Simulation summary

- an O vacancy holding one H in amorphous Sn-Zn oxide (Sn:Zn = 1:2), charge 0, with H bonded to Zn at 1.64 Å, Zn at 1.91 Å, and 2.48 Å from the nearest O: r2SCAN meta-GGA (remark: a learned potential made the glass) q_Bader(H) -0.44 e
- interstitial hydrogen in amorphous indium gallium magnesium oxide (In:Ga:Mg = 1:1:1), Ga–H–Mg bridge in charge state 0, Ga–H 2.02 Å, H–Mg 2.33 Å, min. H···O separation 1.90 Å: r2SCAN meta-GGA (remark: a learned potential made the glass) q_Bader(H) -0.16 e